DFT results

tetragonal P42/nmc Hf0.5Zr0.5O2 with Gd substituting 12.5% of the cation sites and charge-compensating vacancies on 3.12% of the O sites, clamped to the polar phase's (111) plane at 0% biaxial strain, in its own lowest orientation, one quasi-random Hf14Zr14Gd4O62 cell | DFT-r2SCAN (remark: the same calculation in r2SCAN+rVV10 missed its lab check; the tetragonal cell is distorted, and is tetragonal only on average; nearer to cubic than to tetragonal) | mean static dielectric constant at fixed strain 31.0 | out-of-plane static permittivity at fixed strain, fourfold axis about 55° from the film normal 27.9 | smallest principal component of the clamped static dielectric tensor 27.1 | middle eigenvalue of the static dielectric tensor at fixed strain 31.3 | maximum principal static dielectric constant, strain-clamped 34.7
gaseous AlCpCl2, name: dichloro(cyclopentadienyl)aluminium | r2SCAN-D4//ωB97X-D3(BJ) (remark: not checked against measurements) | ionisation energy (vertical) 9.05 eV | adiabatic ionisation energy 8.72 eV | AEA (anion rearranges) 0.86 eV | VDE of the anion after isomerisation 2.66 eV